Crystal  Space group  Theory  Remark  Result
KNa$_{2}$Ag$_{2}$Br$_{5}$ (potassium sodium silver bromide)  C2/m, monoclinic  r2SCAN+rVV10  -  average QTAIM atomic volume of K 19.9 Å³; average QTAIM atomic volume of Na 9.6 Å³; average QTAIM atomic volume of Ag 21.0 Å³; average QTAIM atomic volume of Br 36.5 Å³
LuRu intermetallic  Pm$\bar{3}$m, cubic  r2SCAN meta-GGA  -  reflectivity at 450 nm 36 %; reflectivity at 550 nm 41 %; reflectivity at 633 nm 37 %; reflectivity at 650 nm 38 %
C15 Mg$_{2}$Th  -  r2SCAN meta-GGA  -  density of states at the Fermi energy 0.84 per eV per atom
Ba3IrN3  P63/m  r2SCAN meta-GGA  -  volume dependence of the magnetic moment, ∂ln m/∂ln V 1.49; bulk modulus 56.7 GPa
Y$_{4}$RhIn$_{12}$ intermetallic  Im$\bar{3}$m, cubic  r2SCAN meta-GGA  -  electric field gradient (EFG) V$_{zz}$ at yttrium nuclei 3.40 ×10²¹ V/m²; Y-site field-gradient asymmetry parameter 0.00; electric field gradient (EFG) V$_{zz}$ at rhodium nuclei 0.00 ×10²¹ V/m²
InGaSnO$_{5}$ (indium gallium tin oxide)  P2/m, monoclinic  GW (G0W0@r2SCAN)  -  theoretical E$_{gap}$ 3.81 eV
PuBa$_{2}$PoO$_{6}$  C2/m, monoclinic  HSE06 hybrid DFT  -  theoretical E$_{gap}$ 2.52 eV
MgMnPt$_{4}$Ga$_{2}$ intermetallic  C2/m, monoclinic  r2SCAN meta-GGA  -  Mn-site μ$_{spin}$ magnitude (incl. SOC) 4.00 μ_B; net spin magnetic moment including spin–orbit interaction 4.32 μB per formula unit
Tl$_{3}$TeS$_{3}$  C2/m, monoclinic  r2SCAN+rVV10  -  theoretical E$_{gap}$ 0.00 eV
SrPdTl2  Cmcm  r2SCAN meta-GGA  -  4d-projected electron count per Pd site in the occupied bands 9.4; occupied Pd 4d band center relative to the Fermi level -2.86 eV; 6s-projected electron count per Tl site in the occupied bands 1.5; occupied Tl 6s band center relative to the Fermi level -6.56 eV; 6p-projected electron count per Tl site in the occupied bands 2.1; occupied Tl 6p band center relative to the Fermi level -2.38 eV
Ra$_{2}$CrNbO$_{6}$ (radium chromium niobium oxide)  Fm$\bar{3}$m, cubic  r2SCAN with spin–orbit coupling  -  anisotropy constant K -0.012 MJ/m³; E$_{MAE}$ -0.011 meV per magnetic atom
BaMg$_{2}$BiSb (barium magnesium bismuth antimonide)  P3m1, trigonal  r2SCAN+rVV10 shifted to the HSE06 gap  -  zero-frequency electronic refractive index 3.15; high-frequency relative permittivity 9.89; index of refraction at 589 nm 4.27; long-wavelength birefringence 0.041; birefringence Δn at 589 nm 0.387; photon energy at which the direct absorption coefficient reaches 1 μm⁻¹ 1.68 eV
LiInSnO$_{4}$ (lithium indium tin oxide)  Imma, orthorhombic  r2SCAN meta-GGA  -  electron effective mass for density of states calculations 0.34 mₑ; N$_{c}$ at 300 K 5e+18 cm⁻³; ΔE to next CB 3.08 eV; effective mass of a hole (m*$_{h}$) 2.9 mₑ; hole density-of-states effective mass 12 mₑ; N$_{V}$ (300 K) 9.9e+20 cm⁻³
Ra2NH  P-3m1  r2SCAN+rVV10  -  in-plane (ab) electron effective mass 0.27 mₑ; m$_{e}$* along c 0.23 mₑ
V3CrAl2  Cmmm  r2SCAN meta-GGA  metallic, and in good metals electrons carry most of the heat  bulk/shear modulus ratio 1.38; v$_{l}$ 6.47 km/s; transverse elastic wave velocity v$_{t}$ 3.92 km/s; average speed of sound 4.34 km/s; θ$_{D}$ 532 K; κ$_{ph}$,min 1.4 W/m-K
V$_{2}$WMn intermetallic  P4/mmm, tetragonal  r2SCAN meta-GGA  -  V 3d PDOS at E$_{F}$ (states/eV/V atom) 0.37; W 5d PDOS at E$_{F}$ (states/eV/W atom) 0.24; Mn 3d PDOS at E$_{F}$ (states/eV/Mn atom) 0.31